When TiZrBa2O6 (Pmm2) (under biaxial strain of +1% in the (001) plane) is calculated with GGA-PBE, the lattice constant a is 4.180 Å, the lattice constant b is 8.268 Å, the lattice constant c is 4.183 Å, the density is 5.855 g/cm³, the mean distance to the nearest neighbour is 2.164 Å and the shortest distance from Ti to its first shell of neighbours is 1.820 Å.